First-principles data

PET-OMat-S (machine-learned potential) run on antifluorite Li2Se, +2% biaxial strain parallel to (111), zero out-of-plane strain finished: strain energy Es = 3.603 meV atom⁻¹, direction-averaged in-plane stress σip (positive for tension) = 1.439 GPa